gas-phase dissociative ionization e⁻ + Sn(NHMe)(NEtMe) → Sn(NEtMe) + NHMe⁺ (rearranged) + 2 e⁻; PBE0-D3(BJ)//ωB97X-D3(BJ) (remark: not checked against measurements); minimum energy thermochemically required for the reaction at 0 K: 8.87 eV
the gas-phase ion-pair formation e⁻ + Al(OMe)3 → Al(OMe)2⁺ + OCH3⁻ + e⁻; B2GP-PLYP-D3(BJ)//ωB97X-D3(BJ) (remark: not checked against measurements); minimum energy thermochemically required for the reaction at 0 K: 10.15 eV